Computed values

| crystal | space group | system | method | N(E) within ~0.4 eV of EF [states/eV per atom] |
|---|---|---|---|---|
| N3 Nb1 Ta2 | P6̄2m, No. 189 | point defect Bi_{Nb}, substitution level 1/6 | DFT-PBEsol | 0.141 |